Formula & Space group & Case & Theory & Result \\
\hline
tungsten(IV) selenide & - & struck Se lattice atom, 2H stacking, CN = 3 (W), 150-atom cell, 0 K, cell parameters from r2SCAN+rVV10, launched in the [-0.18 -0.82 1 0.12] direction, 50° off the nearest bond, miss distance 0.8 Å from the W atom 4.1 Å in front, one MD trajectory, 51.4 eV PKA & r2SCAN molecular dynamics & distance of the primary knock-on atom (PKA) from its initial position at 61.3 fs 3.08 Å; distance of the primary knock-on atom (PKA) from its initial position at 91.77 fs 3.37 Å; distance of the primary knock-on atom (PKA) from its initial position at 139.07 fs 3.09 Å; distance of the primary knock-on atom (PKA) from its initial position at 205.62 fs 2.14 Å; distance of the primary knock-on atom (PKA) from its initial position at 311.57 fs 1.67 Å; distance of the primary knock-on atom (PKA) from its initial position at 463.52 fs 0.26 Å \\
aluminium nitride & P6₃mc & struck Al lattice atom, wurtzite (B4), 4-fold coordinated by N, 192-atom box at 0 K, initial momentum tilted about 3° from [000-1] and 69° from the bond vector toward a neighbor, with the N atom 3.1 Å ahead lying 0.2 Å off the recoil axis, one simulation with 106 eV transferred to the struck atom & r2SCAN molecular dynamics & distance of the primary knock-on atom (PKA) from its initial position at 405.61 fs 4.78 Å \\
BN & - & recoiling N atom, hexagonal BN structure, bonded to 3 B, 192-atom cell at 0 K, at r2SCAN+rVV10's lattice, kicked along [1 -0.27 -0.73 -0.74], 64° from pointing at a bonded neighbour, on a line that passes 0.7 Å from the B atom 4.0 Å ahead, one trajectory after a recoil of 29.7 eV & r2SCAN molecular dynamics & distance of the primary knock-on atom (PKA) from its initial position at 2.78 fs 0.55 Å; distance of the primary knock-on atom (PKA) from its initial position at 3.91 fs 0.77 Å; distance of the primary knock-on atom (PKA) from its initial position at 5.08 fs 0.98 Å; distance of the primary knock-on atom (PKA) from its initial position at 8.18 fs 1.49 Å; distance of the primary knock-on atom (PKA) from its initial position at 11.67 fs 2.00 Å; distance of the primary knock-on atom (PKA) from its initial position at 17.34 fs 2.71 Å \\
magnesium monoxide & Fm-3m & struck O lattice atom, single 81 eV recoil along [0.63 1 -0.58] in a 184-atom cell at 0 K, 6-fold Mg coordination, launched 40° from the vector to a bonded neighbour, initial line of flight passing 0.9 Å from the Mg atom 3.5 Å ahead & r2SCAN molecular dynamics & distance of the primary knock-on atom (PKA) from its initial position at 28.02 fs 4.64 Å; distance of the primary knock-on atom (PKA) from its initial position at 41.76 fs 5.57 Å; distance of the primary knock-on atom (PKA) from its initial position at 61.56 fs 5.76 Å; distance of the primary knock-on atom (PKA) from its initial position at 93.65 fs 5.42 Å; distance of the primary knock-on atom (PKA) from its initial position at 138.86 fs 4.36 Å; distance of the primary knock-on atom (PKA) from its initial position at 209.22 fs 4.24 Å \\